Calculated properties

Crystal	Symmetry	Case	Method	Remark	Result
YGe3	Cmcm, orthorhombic	-	DFT (r2SCAN)	-	lowest formation energy of an AB + BA antisite defect pair 2.79 eV
FeNi5Rh2	I4/mmm, tetragonal	-	DFT (r2SCAN)	-	shear modulus 102 GPa; modulus of elasticity 265 GPa
La8LuSc7SbAsSe12S8Br2	P1	-	DFT (r2SCAN)	-	formation energy from the elements -2.2 eV per atom
RbAc6P5Te2	R-3m, rhombohedral	-	hybrid DFT (HSE06)	-	formation energy from the elements -1.7 eV per atom
Hg4SnSe6	C222, orthorhombic	-	r2SCAN+rVV10	-	formation energy from the elements -0.3 eV per atom
Zn14AuHf13O42	P1, triclinic	compare: mixture	DFT-PBEsol	-	PBEsol equilibrium volume 11.47 Å³/atom; E_f (PBEsol) -2.481 eV per atom; maximum local magnetic moment (PBEsol) 0.32 μ_B
CaLa4CeNb6O24	P-1, triclinic	element: O	DFT (r2SCAN)	-	surface oxygen vacancy formation energy 4.23 eV
NiGe	Cmcm, orthorhombic	-	DFT (r2SCAN)	-	total magnetic moment per atom 0.0 μB per atom
Nb3Ge(221)	P4/mmm, tetragonal	-	DFT (r2SCAN)	-	surface energy per unit area 1.7 J/m2
BaGd3YSi3O13	P63, hexagonal	-	r2SCAN+U ΔSCF	-	Stokes shift ΔS for Ce³⁺ ions 0.56 eV
MgBAsO5(001)	P21/c, monoclinic	-	DFT (r2SCAN)	-	VBM depth below vacuum 7.0 eV
Cs2Au(11-20)	P63/mmc, hexagonal	-	r2SCAN+rVV10	-	E_vac − EF 1.9 eV
Hf2MnAl3	R-3m, rhombohedral	-	DFT (r2SCAN)	-	bulk elastic modulus 121 GPa
Li6Ba8Ca2NF23	I4/mmm	-	DFT (r2SCAN)	-	total magnetic moment per atom 0.0 μB per atom
Be27PoS26(01-12)	P3m1, trigonal	-	DFT (r2SCAN)	may be polar	surface energy per unit area 0.8 J/m2
Cs2RbYH5F	I4mm, tetragonal	-	an estimate of Ce³⁺'s light (r2SCAN+U ΔSCF and a learned potential's force constants, scaled to measurement)	-	estimated Ce³⁺ 5d→4f emission energy 1.80 eV